Computed values

Formula; Case; Functional; Remark; log k (base 10, s⁻¹) referenced to the adsorbed state, T = 400 °C
hydroxylated α-cristobalite SiO₂(101) with 4.9 single silanols per nm²; "reaction O-Cu(hfac)* + H2O → O-Cu(OH)* + Hhfac (co-reactant's ligand exchange; following O-H* + Cu(hfac)2 → O-Cu(hfac)* + Hhfac; the grafted Cu is bonded to one O of the surface), 1.63 nm² slab cell"; transition-state theory on HSE06-D3(BJ)//r2SCAN+rVV10; "r2SCAN+rVV10 missed its lab check on barriers; a higher saddle may lie on the way; the products lie above the transition state"; 3.7